{"compound": "SSeZr", "space_group": "P3̄m1, trigonal", "method": "rev-vdW-DF2", "elastic modulus C44 [GPa]": 11.66, "Voigt-Reuss-Hill Poisson ratio ν_VRH": 0.217}
{"compound": "Li₂Pt₅Zn₅", "space_group": "Cmm2, orthorhombic", "method": "r²SCAN", "remark": "doubtful: it includes the strain energy of another functional's geometry", "heat of formation [eV per atom]": -0.43}
{"compound": "CuPt-type In₀.₅Al₀.₅P", "system": "-4.5% (0001) biaxial strain", "method": "LDA", "V/N [Å3/atom]": 21.2}
{"compound": "CoNi₂RuSi₈", "space_group": "Cmmm, orthorhombic", "system": "+0.75% (001) biaxial strain", "method": "PBE", "lattice parameter a [Å]": 7.830, "lattice constant b [Å]": 11.05, "lattice constant c [Å]": 3.812, "crystal density [g/cc]": 5.055, "mean distance to the closest neighbouring atom [Å]": 2.349, "shortest Si nearest-neighbour distance [Å]": 2.336}